| crystal | space group | system | theory | remark | surface energy [J/m2] | experiment |
|---|---|---|---|---|---|---|
| orthorhombic distrontium cuprate (Sr2CuO3) | Immm, orthorhombic | (001) face, 6.3 Å thick film | DFT (PBEsol) | - | 0.65 | - |
| monoclinic Li3AlGa2O6 | C2/m, monoclinic | (100) face, 8.4 Å thick film | DFT (PBEsol) | - | 2.21 | - |
| cubic aluminum nitride (AlN) | F-43m, cubic | (110) face, 6.2 Å thick film | DFT (PBE) | doubtful: it includes the strain energy of another functional's geometry | 2.28 | - |
| monoclinic Al2GeSiO7 | Cm, monoclinic | (010) face, 3.9 Å thick film | SevenNet-0+D3(BJ) (machine-learned potential) | - | 2.29 | - |
| ZnSiN2 | P3m1 | (11-20) surface, 7.7 Å film | PBEsol+U | doubtful: it includes the strain energy of another functional's geometry | 1.39 | - |
| monoclinic ordered Ta0.5Nb0.5C | C2/m, monoclinic | (010) face, 6.3 Å thick film | PET-OMat-S (machine-learned potential) | - | 2.86 | - |
| rutile-type silicon dioxide | - | (100) face, 18.9 Å thick film | LAK | doubtful: it includes the strain energy of another functional's geometry | 1.31 | SiO2 (phase not stated): mean surface energy = 0.3 J/m² |
| rocksalt magnesia | - | (110) face, 10.5 Å thick film | DFT (r2SCAN) | doubtful: it includes the strain energy of another functional's geometry | 2.47 | MgO (Fm-3m): mean surface energy = 1.04 J/m² (powder, heat of solution) |
| orthorhombic TiW | Cmmm, orthorhombic | (010) face, 4.5 Å thick film | r²SCAN+rVV10 | doubtful: it includes the strain energy of another functional's geometry | 2.92 | - |
| Al2AsSb | R3m | (11-20) surface, 4.2 Å film | DFT (PBEsol) | - | 0.55 | - |
| orthorhombic HfZrNbN3 | Imm2, orthorhombic | (010) face, 4.5 Å thick film | PET-MAD-S 1.6 (machine-learned potential) | - | 1.37 | - |
| tetragonal Hf3Ge2 | P4/mbm, tetragonal | (100) face, 10.7 Å thick film | DFT-LDA | doubtful: it includes the strain energy of another functional's geometry | 2.50 | - |
| orthorhombic TiWO5 | Pmn21, orthorhombic | (100) face, 3.8 Å thick film | DFT (r2SCAN) | doubtful: it includes the strain energy of another functional's geometry | 0.56 | - |
| rhombohedral ordered ZnS0.8Se0.2 | R3m, rhombohedral | (11-20) face, 7.7 Å thick film | PET-OMat-S (machine-learned potential) | - | 0.35 | - |
| rhombohedral ordered Ga0.6Al0.4As | R3m, rhombohedral | (11-20) face, 8.0 Å thick film | PET-OMat-S (machine-learned potential) | - | 0.61 | - |
| tetragonal silver(I,III) oxide (AgO) | P42/mmc, tetragonal | (101) face, 8.3 Å thick film | DFT (PBEsol) | - | 0.56 | - |
| cubic iron (Fe) | Fm-3m, cubic | (110) face, 10.8 Å thick film | revPBE | doubtful: it includes the strain energy of another functional's geometry | 2.99 | Fe (Im-3m): mean surface energy = 2.17 J/m² |
| monoclinic cobalt aluminide (CoAl) | C2/m, monoclinic | (001) face, 3.9 Å thick film | DFT (r2SCAN) | doubtful: it includes the strain energy of another functional's geometry | 2.00 | - |
| orthorhombic nickel monophosphide (NiP) | Pbca, orthorhombic | (010) face, 3.4 Å thick film | WC | doubtful: it includes the strain energy of another functional's geometry | 1.05 | - |
| trigonal Cu2ZrP2 | P-3m1, trigonal | (0001) face, 6.1 Å thick film | PET-OMAD-S (machine-learned potential) | - | 0.83 | - |
| zinc-blende CdTe | F-43m | (110) surface, 11.5 Å film | PET-OMAD-S (machine-learned potential) | - | 0.26 | - |
| full-Heusler Co2MnGa | - | (110) face, 4.0 Å thick film | SevenNet-0 (machine-learned potential) | - | 1.87 | - |
| MnP-type nickel germanide | - | (001) face, 5.7 Å thick film | DFT (PBEsol) | - | 1.60 | - |
| D022 vanadium trialuminide | I4/mmm, tetragonal | (100) face, 9.4 Å thick film | PET-OMat-S (machine-learned potential) | - | 1.82 | - |